wurtzite GaN (P63mc), Fe on Ga's site next to a vacancy of N, charge +1, spin 5/2, about Cs symmetry, nucleus: Ga with 4 N at 1.94 to 1.97 Å, 3.18 Å from the atom with the most spin, mean of 2 alike / DD-PBE0 on HSE06 geometries / C_Q(⁶⁹Ga): 7.61 MHz / atomic spin population (Voronoi partitioning): 0.010 electrons